Computed values

Ga_Al in ordered In0.25Al0.75P (space group P-43m, #215) (alloy with an ordered atomic arrangement) was studied in DD-RSH-CAM, where its sole stable charge state equals 0.00 e.

Pd_i in 2H-molybdenum(IV) selenide (space group P63/mmc, #194) was studied in r2SCAN+rVV10 with HSE06 band edges (remark: a lower state may be missing; a further charge may be stable), where its sole stable charge state equals 0.00 e.